Calculated properties

formula & symmetry & method & result \\
\hline
Cs$_2$NaInCl$_6$ (cesium sodium indium chloride) & Fm-3m & r2SCAN & shear modulus μ 13 GPa; elastic modulus 33 GPa \\
O$_3$Sn$_2$Sr & Pnma & HSE06+D3 & total magnetic moment per atom 0.0 μ_B/atom \\